r²SCAN predicts that Ca3IrO5 (Amm2) has a mass per unit volume of 5.65 g cm⁻³, an E_compound − E_competing phases of 74 meV atom⁻¹, a cohesive energy (E_coh) of 5.48 eV atom⁻¹ and an electronic density of states at the Fermi level N(EF) of 0.14 per eV per atom.
r²SCAN predicts that Th2W2O7 (Fd-3m) has a mass per unit volume of 10.51 g cm⁻³, an E_compound − E_competing phases of 422 meV atom⁻¹ and a cohesive energy (E_coh) of 7.06 eV atom⁻¹.
r²SCAN gives TiW2Mn2 (R-3m) a mass per unit volume of 12.02 g cm⁻³, an E_compound − E_competing phases of 234 meV atom⁻¹, a cohesive energy (E_coh) of 5.26 eV atom⁻¹ and an electronic density of states at the Fermi level N(EF) of 0.87 per eV per atom.
r²SCAN predicts that Sr2TaP2 (Ibam) (spin-unpolarized) has a mass per unit volume of 5.35 g cm⁻³, a cohesive energy (E_coh) of 4.58 eV atom⁻¹ and an electronic density of states at the Fermi level N(EF) of 0.616 per eV per atom.
r²SCAN gives Y4CoSi2 (C2/m) a mass per unit volume of 4.73 g cm⁻³, an E_compound − E_competing phases of 56 meV atom⁻¹, a cohesive energy (E_coh) of 4.93 eV atom⁻¹ and an electronic density of states at the Fermi level N(EF) of 0.46 per eV per atom.
r²SCAN gives MnCoGa (Pnma) a mass per unit volume of 7.92 g cm⁻³, an E_compound − E_competing phases of 29 meV atom⁻¹, a cohesive energy (E_coh) of 3.82 eV atom⁻¹ and an electronic density of states at the Fermi level N(EF) of 0.53 per eV per atom.
r²SCAN gives cubic TaN a mass per unit volume of 15.24 g cm⁻³, a cohesive energy (E_coh) of 7.33 eV atom⁻¹ and an electronic density of states at the Fermi level N(EF) of 0.365 per eV per atom. Measurements on TaN (Fm-3m) find a density of 15.6 g/cm³ (δ, fcc). Measurements on TaN (hexagonal, P-62m) find a cohesive energy of 7.8 eV per atom (atomization enthalpy at 298 K, thermochemical cycle).
r2SCAN+rVV10 gives CrSI (Pmmn) a mass per unit volume of 4.56 g cm⁻³, an E_compound − E_competing phases of 11 meV atom⁻¹ and a cohesive energy (E_coh) of 3.62 eV atom⁻¹.
r²SCAN predicts that SrScO (P4/nmm) has a mass per unit volume of 4.04 g cm⁻³, an E_compound − E_competing phases of 208 meV atom⁻¹, a cohesive energy (E_coh) of 4.82 eV atom⁻¹ and an electronic density of states at the Fermi level N(EF) of 0.67 per eV per atom.
r²SCAN gives NaAgF2 (R-3m) a mass per unit volume of 5.26 g cm⁻³, an E_compound − E_competing phases of 8 meV atom⁻¹ and a cohesive energy (E_coh) of 3.47 eV atom⁻¹.
r2SCAN+rVV10 gives Sc2V3Sb4 (P63/mmc) a mass per unit volume of 6.23 g cm⁻³, an E_compound − E_competing phases of 102 meV atom⁻¹, a cohesive energy (E_coh) of 4.38 eV atom⁻¹ and an electronic density of states at the Fermi level N(EF) of 0.46 per eV per atom.
r²SCAN predicts that KTiCd5 (P3m1) has a mass per unit volume of 6.33 g cm⁻³, an E_compound − E_competing phases of 66 meV atom⁻¹, a cohesive energy (E_coh) of 1.60 eV atom⁻¹ and an electronic density of states at the Fermi level N(EF) of 0.46 per eV per atom.
r2SCAN+rVV10 gives Au2UTe6 (P4/nmm) a mass per unit volume of 9.18 g cm⁻³, an E_compound − E_competing phases of 117 meV atom⁻¹, a cohesive energy (E_coh) of 3.47 eV atom⁻¹ and an electronic density of states at the Fermi level N(EF) of 0.54 per eV per atom.
r²SCAN gives AlTaO4 (Cm) (no spin) a mass per unit volume of 6.44 g cm⁻³ and a cohesive energy (E_coh) of 6.84 eV atom⁻¹. In experiments on AlTaO4 (alumotantite, Pbcn), the density is 7.47 g/cm³.
r2SCAN+U gives MgPdV2O6 (P1) a mass per unit volume of 4.99 g cm⁻³ and an E_compound − E_competing phases of 166 meV atom⁻¹.
r2SCAN+D4 predicts that Bi2Se3 (P21/c) has a mass per unit volume of 7.55 g cm⁻³ and an E_compound − E_competing phases of 79 meV atom⁻¹. Experiment gives Bi2Se3 (R-3m) a density of 7500 kg/m³.